DFT results

Q: What does r2SCAN give for the YAu/gallium nitride (10-10) interface?
A: The interface energy per unit area is -0.23 J/m2.

Q: What does r2SCAN give for the hafnium monosilicide/silicon(001) interface, with segregated Sc?
A: The interface energy per unit area is 1.26 J/m2.

Q: What does r2SCAN give for the gallium/diamond(001) interface?
A: The interface energy per unit area is 3.83 J/m2.

Q: What does r2SCAN give for ZrGe2 on AlN(000-1)?
A: The interface energy per unit area is 1.76 J/m2.

Q: What does r2SCAN give for the vanadium diboride/aluminum arsenide (001) interface?
A: The interface energy per unit area is 2.02 J/m2.

Task: estimate the r2SCAN result for ZrOs2 on 6H-SiC(0001).
Answer: interface energy per unit area 1.16 J/m2

Q: What does r2SCAN give for the trivanadium silicide/zinc telluride (110) interface?
A: The interface energy per unit area is 1.30 J/m2.

Q: What does r2SCAN give for Ti5Ge3 on InP(001)?
A: The interface energy per unit area is 0.10 J/m2.

Q: What does r2SCAN give for the VIr/3C-SiC(110) interface?
A: The interface energy per unit area is 2.44 J/m2.

Task: estimate the r2SCAN result for the tungsten disilicide/InGaAs2(110) interface.
Answer: interface energy per unit area 1.90 J/m2

Task: estimate the r2SCAN result for the nickel monoaluminide/CdZnTe2(110) interface.
Answer: interface energy per unit area 1.32 J/m2

Q: What does r2SCAN give for the Er3Si5/beryllium telluride (001) interface?
A: The interface energy per unit area is -0.42 J/m2.